compound  case  functional  remark  log10 of the reactive sticking probability at 300 °C, assuming no blocking by the layer
the reaction Mo((CH3)3CN)2(N(CH3)2)2* → Mo((CH3)3CN)(N(CH3)2)2* + (CH3)3CN* on Mo(321) precovered with 1.8 (CH3)3CN per nm²  1.67 nm² cell  harmonic transition-state theory on rev-vdW-DF2  this method missed its lab check on clean surfaces' barriers; may be too fast, as any rise to the separated fragments isn't counted  0.0
reaction CO<sub>2</sub>* → CO* + O* on Si-terminated Mo<sub>3</sub>Si(110) precovered with 3.0 CO per nm²  in-plane cell area 1.35 nm²  harmonic transition-state theory on RPBE//rev-vdW-DF2  any barrier to entering the layer is left out  -7.9
reaction Si<sub>3</sub>H<sub>8</sub>* → SiH<sub>3</sub>SiHSiH<sub>3</sub>* + H* on Ru/Si-terminated CsCl-type RuSi(110) with 2.1 trimethylenemethane (tmm) per nm² preadsorbed  0.97 nm² cell, tmm: trimethylenemethane  harmonic transition-state theory on RPBE//rev-vdW-DF2  the barrier may be far too high, as the path may not begin at the reactant's lowest pose  -0.4
H<sub>2</sub>O(ads) → OH(ads) + H(ads) on Ru(0001) with 0.6 nm⁻² of preadsorbed para-cymene  1.59 nm² cell, cymene: p-cymene  harmonic transition-state theory on r2SCAN+rVV10//rev-vdW-DF2  the same calculation in rev-vdW-DF2 missed its lab check on clean surfaces' barriers; any barrier to entering the layer is left out  -1.5
Co(CH<sub>2</sub>CHCH<sub>2</sub>)(CO)<sub>3</sub>* → Co(CH<sub>2</sub>CHCH)(CO)<sub>3</sub>* + H* step on Si-terminated CoSi<sub>2</sub>(111) at a CH<sub>3</sub> precoverage of 5.4 nm⁻²  in-plane cell area 1.49 nm²  harmonic transition-state theory on optB88-vdW//rev-vdW-DF2  the same calculation in rev-vdW-DF2 missed its lab check on clean surfaces' barriers; the surface itself rearranges; any barrier to entering the layer is left out; may be too fast, as any rise to the separated fragments isn't counted  -2.9
reaction Si2Cl6* → 2 SiCl3* on Co/Si-terminated CoSi(100) precovered with 1.9 (Cp) per nm²  in-plane cell area 1.56 nm²  harmonic transition-state theory on RPBE//rev-vdW-DF2  the barrier may be far too high, as the path may not begin at the reactant's lowest pose; may be too fast, as any rise to the separated fragments isn't counted  -24.9
reaction Ru(chd)(CO)3* → Ru(CO)3* + chd* on Al-terminated RuAl(100) precovered with 4.3 C2H5 per nm²  1.61 nm² cell, chd: 1,3-cyclohexadiene  harmonic transition-state theory on optB88-vdW//rev-vdW-DF2  the same calculation in rev-vdW-DF2 missed its lab check on clean surfaces' barriers; any barrier to entering the layer is left out; may be too fast, as any rise to the separated fragments isn't counted  -4.7
reaction Ir(MeCp)(chd)* → Ir(cyclo[CH2CHCHCHCHCH])(MeCp)* + H* on Ir(211) precovered with 5.5 H per nm²  1.82 nm² cell, chd: 1,3-cyclohexadiene  harmonic transition-state theory on optB88-vdW//rev-vdW-DF2  the same calculation in rev-vdW-DF2 missed its lab check on clean surfaces' barriers; may be too fast, as any rise to the separated fragments isn't counted  0.0
reaction Rh(CH2CHCH2)(CO)2* → Rh(CH2CHCH)(CO)2* + H* on Si-terminated MnP-type RhSi(011) (axes b < a < c) precovered with 3.8 CH2CHCH2 per nm²  in-plane cell area 1.58 nm²  harmonic transition-state theory on optB88-vdW//rev-vdW-DF2  the same calculation in rev-vdW-DF2 missed its lab check on clean surfaces' barriers; the layer has a lower arrangement that the search missed; the barrier may be far too high, as the path may not begin at the reactant's lowest pose; the barrier may be too low, as DFT didn't follow the whole path; any barrier to entering the layer is left out; may be too fast, as any rise to the separated fragments isn't counted  -3.6
the reaction HCOOH* → HCOO* + H* on Rh(211) precovered with 1.7 hfac per nm²  1.78 nm² cell, hfac: hexafluoroacetylacetonate  harmonic transition-state theory on RPBE//rev-vdW-DF2  the layer has a lower arrangement that the search missed; the search may have missed a lower arrangement of the layer; any barrier to entering the layer is left out  -5.9
Br transfer to the surface (NbBr<sub>5</sub>* → NbBr<sub>4</sub>* + Br*) on the Si-terminated NbSi<sub>2</sub>(10-12) slab with a preadsorbed H layer of 9.8 atoms nm⁻²  in-plane cell area 1.53 nm²  harmonic transition-state theory on rev-vdW-DF2  this method missed its lab check on clean surfaces' barriers; the surface itself rearranges; the layer rearranges into a higher form than its reference, and a lower one may exist; may be too fast, as any rise to the separated fragments isn't counted  0.0
O transfer to the surface (WOF<sub>4</sub>* → WF<sub>4</sub>* + O*) on the Si-terminated (112) slab of tetragonal WSi<sub>2</sub> with a preadsorbed Cl layer of 6.4 atoms nm⁻²  in-plane cell area 1.24 nm²  harmonic transition-state theory on r2SCAN+rVV10//rev-vdW-DF2  the same calculation in rev-vdW-DF2 missed its lab check on clean surfaces' barriers; the layer has a lower arrangement that the search missed; the saddle has no imaginary mode on a rigid slab; the surface itself rearranges; may include a further rebuilding of the surface; may be too fast, as any rise to the separated fragments isn't counted  -16.0
surface reaction SiH<sub>2</sub>Cl<sub>2</sub>(ads) → SiHCl<sub>2</sub>(ads) + H(ads) on Ni/Si-terminated NiSi(111) initially covered with CO at 8.6 per nm²  in-plane cell area 1.16 nm²  harmonic transition-state theory on rev-vdW-DF2  this method missed its lab check on clean surfaces' barriers; the barrier may be too high, as the path starts above the reactants' lowest state  -13.1
the reaction AlH3(N(CH3)3)* → AlH3* + N(CH3)3* on Al-terminated Al3Ti(110) precovered with 7.1 CH3 per nm²  1.4 nm² cell  harmonic transition-state theory on rev-vdW-DF2  this method missed its lab check on clean surfaces' barriers; the layer has a lower arrangement that the search missed; the search may have missed a lower arrangement of the layer; the layer is metastable; may be too fast, as any rise to the separated fragments isn't counted  -0.1